r²SCAN gives Ca5PaN5 [C2/m] a first-neighbor distance r(Pa–N) of 2.31 Å and a first-neighbor distance r(Ca–N) of 2.40 Å.

r2SCAN+rVV10 predicts that CuSbTe2 [Pna21, No. 33] has a Sb quadrupolar coupling magnitude of 146 MHz and a highest ν_NQR(Sb) of 40.2 MHz.

r²SCAN predicts that Ni5SiB [P4/mmm, No. 123] has a formation enthalpy of -0.34 eV/atom.

r²SCAN predicts that Mo2Ni3Pt4 [C2/m, No. 12] has a DOS at the Fermi level of 0.57 per eV per atom.

r²SCAN predicts that Zr2C [P-3m1, No. 164] has a Zr 4d orbital occupancy per atom of 2.9, an E_F-referenced center of mass of the occupied Zr 4d partial DOS of -2.29 eV, a C 2p orbital occupancy per atom of 3.3 and an E_F-referenced center of mass of the occupied C 2p partial DOS of -3.36 eV.

r2SCAN+rVV10 predicts that Bi2SbTe [R-3m, No. 166] has a volume per atom of 32.3 Å^3/atom.

r2SCAN+U gives Ba3NiTa2O9 [P-3m1, No. 164] a θ_CW of -5.3 K.

r2SCAN+U gives V2SiO5 [Fddd, No. 70] an effective mass of holes in the a direction of 1.9 m0, a hole effective mass along [010] of 2.3 m0 and an effective hole mass along the crystallographic c axis of 2.4 m0.

r²SCAN gives Ti3Rh2Au3 [P-62m] a calculated bandgap of 0.00 eV.

r²SCAN predicts that MgPd7Sb2 [I4/mmm, No. 139] has a worst-axis ρ_0λ of 17.9 ×10⁻¹⁶ Ω m².

r2SCAN+rVV10 predicts that EuAl2Se2S2 [Cccm] has a principal EFG component V_zz at the Eu site of 6.57 ×10²¹ V/m², a η_Q(Eu) of 0.28, a Eu quadrupolar coupling magnitude of 143 MHz, a highest ν_NQR(Eu) of 42.4 MHz, a principal EFG component V_zz at the Al site of -1.18 ×10²¹ V/m² and a η_Q(Al) of 0.27.

r2SCAN+rVV10 shifted to the HSE06 gap gives SrSn4Te5 [Immm, No. 71] a calculated offset of the absorption onset above the band gap of 0.14 eV, a direct absorption edge (α = 10 μm⁻¹) of 1.20 eV, a direct-transition absorption coefficient α(589 nm) of 100 per μm and a theoretical maximum power conversion efficiency of a 0.5 μm thick solar cell from direct absorption of 20.8 %.

r²SCAN predicts that LiBiB2O5 [C2/c, No. 15] has an average Li Bader charge of 0.92 e, an average Bi Bader charge of 2.00 e, an average B Bader charge of 2.41 e and an average O Bader charge of -1.55 e.

HSE gives Na2LiIrO4 [P2/m, No. 10] a largest unsigned sphere-projected magnetic moment among iridium sites of 0.82 μB and a largest unsigned sphere-projected magnetic moment among oxygen sites of 0.32 μB.

r²SCAN gives Ca2ZrTaN4 [P2/m, No. 10] a Re(ε) at 633 nm of 3.5 and a dielectric loss factor ε″ at 633 nm wavelength of 0.66.

r²SCAN gives VCo4Pt [P6/mmm] an unscreened intraband plasma energy of 5.06 eV, a lowest principal unscreened plasma frequency of 4.30 eV, a lowest plasmon frequency of 13.84 eV, a LSPR quality factor −ε′/ε″ (λ = 633 nm) of 0.01, a solar absorptivity of the opaque material of 36 % and a daylight transmittance of a 10 nm film of 14 %.

r²SCAN predicts that SrIrSbO6 [P-31c, No. 163] has an O 2p orbital occupancy per atom of 5.0 and an O 2p-band center vs. VBM (occupied states) of -3.87 eV.

r2SCAN+U shifted to the HSE06 gap gives BaNi2Sn2O7 [I4/mmm, No. 139] an ordinary refractive index at 589 nm of 2.07 and a n (E ∥ c, λ = 589 nm) of 2.06.

r²SCAN gives Li4Dy3ScSe8 [R-3m, No. 166] an electron DOS effective mass of 0.68 m0, a conduction band effective density of states N_c at 300 K of 1.4e+19 cm⁻³, an energy offset of the second conduction band from the first of 0.04 eV, a m_h of 0.78 m0, a density of states effective mass of holes of 2.3 m0 and a VB effective density of states at 300 K of 8.6e+19 cm⁻³.

r2SCAN+rVV10 predicts that Cs2TlYBr6 [P21/c, No. 14] has a volume per atom of 39.2 Å^3/atom.

HSE predicts that ScCmSe3 [Cmcm] has a calculated E_g (direct) of 0.93 eV and a calculated band gap including spin-orbit coupling of 0.84 eV.

r²SCAN gives LiAlB2O5 [C2/c, No. 15] a shear modulus of 25.5 GPa, a Young's modulus E of 67.2 GPa, a negative ratio of transverse to axial strain of 0.32, a D_calc of 2.23 g/cm3, a bulk modulus B of 59.4 GPa and a universal elastic anisotropy index of 2.9. Measurements on it find a density of 2.229 g/cm³ (X-ray density, powder XRD).

r2SCAN+rVV10 predicts that C27H41NO8S [P1, No. 1] has a formation enthalpy of -0.28 eV/atom.

r²SCAN gives Np(SO4)2 [C2/m, No. 12] a volume per atom of 11.8 Å^3/atom.